DFT results

Within MACE-MPA-0 (machine-learned potential), CoRu in Pm-3m is found to have a total energy with respect to the CuPt structure type of 128.8 meV per atom.
CsCl-type CuTi (started as P4/mmm) was studied in DFT-r2SCAN (remark: doubtful: it includes the strain energy of another functional's geometry), where its total energy with respect to the CuPt structure type equals -238.7 meV per atom.
Within r2SCAN+rVV10, iron palladium in Pm-3m (remark: not the ground state; doubtful: it includes the strain energy of another functional's geometry) is found to have a total energy with respect to the CuPt structure type of 15.68 meV per atom.
Within DFT-PBEsol, CoRh in Pm-3m (remark: doubtful: it includes the strain energy of another functional's geometry) is found to have a total energy with respect to the CuPt structure type of 121.1 meV per atom.
AuPt in Pm-3m was studied in SevenNet-l3i5 (machine-learned potential), where its total energy with respect to the CuPt structure type equals 83.86 meV per atom.
AlTa in P4/mmm was studied in TPSS (remark: doubtful: it includes the strain energy of another functional's geometry), where its total energy with respect to the CuPt structure type equals -156.2 meV per atom.
CuTa in P4/nmm was studied in DFT-PBEsol (remark: doubtful: it includes the strain energy of another functional's geometry), where its total energy with respect to the CuPt structure type equals -133.3 meV per atom.